Calculated properties

HSE06 run on rhombohedral yttrium oxyfluoride in R-3m, Si(O) defect (remark: this charge state isn't settled) finished: distance from the Si atom to its nearest neighbour, Y (charge -2) = 2.53 Å, displacement of the Si atom from the lattice site (charge -2) = 0.65 Å, distance from the Si atom to its nearest neighbour, Y (charge -3) = 2.54 Å, displacement of the Si atom from the lattice site (charge -3) = 0.67 Å